Simulation summary

[N12-SX] Ba-Sr-Pd-Ga compound BaSrPdGa (No. 160), (11-20)-oriented surface, film 6.7 angstroms in thickness: calculated band gap = 0.00 eV
[HSE] manganese gold oxide (MnAuO3) (No. 11) (remark: not the ground state): calculated band gap = 2.01 eV
[HSE] CuGaSTe (Cc), (010) surface, 4.0 Å film: calculated band gap = 2.83 eV
[HSEsol] Cd3Hg2Se2Te3(010) surface (No. 8), film 9.0 angstroms in thickness: calculated band gap = 1.69 eV